Simulation summary

Y3Co6Al2 (Im-3m) was studied in r2SCAN+SOC, where its total spin magnetisation (μ₀M_spin) equals 0.44 T. Within r²SCAN, Mg1 P2 Pd8 (C2/m) is found to have a heat of formation of -0.53 eV atom⁻¹. Within r2SCAN+U, CuCoPu2O8 (Cmmm) is found to have a conduction-band effective mass along c of 1.8 m0 and a me* along a of 7.4 m0. Within r²SCAN, Cu1 Ir1 Mg3 (Cmcm) is found to have an average Bader volume per Mg atom of 6.6 Å³, an average Bader volume per Ir atom of 38.6 Å³ and an average Bader volume per Cu atom of 22.6 Å³. Within r2SCAN+U, F6 Mg1 Mn1 Zn1 (P3̄1c) is found to have a heat of formation of -3.12 eV atom⁻¹. Within r²SCAN, Zr6Ga2C (P21/c) is found to have a shear modulus G of 53.4 GPa, an elastic modulus (E) of 137 GPa, a Poisson's ratio of 0.29, a ρ of 6.50 g/cm³, an inverse volume compressibility of 106 GPa and a universal anisotropy index (5G_V/GR + KV/KR − 6) of 0.25. Within r2SCAN+U+rVV10, TiBr₂ (titanium(II) bromide) (P3̄m1) is found to have a magnitude of the Br quadrupole coupling constant of 6.74 MHz and a max. NQR freq. (Br) of 3.88 MHz. Within r²SCAN, Ag1 Al4 In3 Sr2 (P4̄m2) is found to have a real permittivity ε′ at 633 nm of 2.5 and an imaginary part of the dielectric constant at a wavelength of 633 nm of 29. Within r²SCAN, Ag4Zn2Al3 (C2/m) is found to have an elastic modulus c11 of 180 GPa, an elastic modulus c12 of 70.4 GPa, an elastic modulus c13 of 75.3 GPa, an elastic modulus c22 of 130 GPa, an elastic modulus c23 of 67.1 GPa and an elastic modulus c33 of 160 GPa. Within r²SCAN, Y2RhIrSi4 (Amm2) is found to have a real permittivity ε′ at 633 nm of -1.9 and an imaginary part of the dielectric constant at a wavelength of 633 nm of 14. Within r²SCAN, MgTa5Ru6 (Immm) is found to have a ρ of 13.7 g/cm³. Within r²SCAN, Ca1 O10 Si4 Sn1 (P4/ncc) is found to have a splitting of the top two valence bands of 0.00 eV.